Simulation summary

According to r2SCAN+rVV10, EuGdAgTe$_{3}$ (europium gadolinium silver telluride) (P2$_{1}$/m, no. 11) has a size of the spin moment per europium atom with spin-orbit interaction included of 6.85 μ_B, a size of the spin moment per gadolinium atom with spin-orbit interaction included of 7.01 μ_B and a net μ$_{spin}$ (SOC) of 13.95 μB per formula unit. At the r²SCAN level, K$_{2}$Ca$_{2}$OsO$_{6}$ (potassium calcium osmium oxide) (C2/m, no. 12) shows a size of the spin moment per osmium atom with spin-orbit interaction included of 0.84 μ_B. According to r²SCAN, Pb2CoPaS5 (Cmc21) has a size of the spin moment per cobalt atom with spin-orbit interaction included of 1.93 μ_B. According to r2SCAN+U+rVV10, MgVI$_{6}$ (magnesium vanadium iodide) (R$\bar{3}$m, no. 166) has a size of the spin moment per vanadium atom with spin-orbit interaction included of 1.43 μ_B. According to r²SCAN, Sr2AuRhO6 (C2/m) has a size of the spin moment per rhodium atom with spin-orbit interaction included of 0.83 μ_B. At the r²SCAN level, intermetallic Ta$_{6}$Mo$_{5}$Ni (Immm, no. 71) shows a size of the spin moment per nickel atom with spin-orbit interaction included of 0.23 μ_B. According to r2SCAN+rVV10, Rb$_{2}$TlRuCl$_{6}$ (rubidium thallium ruthenium chloride) (I4/m, no. 87) has a size of the spin moment per ruthenium atom with spin-orbit interaction included of 0.71 μ_B. At the r2SCAN+U level, MnSnF$_{6}$ (manganese tin fluoride) (P312, no. 149) shows a size of the spin moment per manganese atom with spin-orbit interaction included of 4.28 μ_B.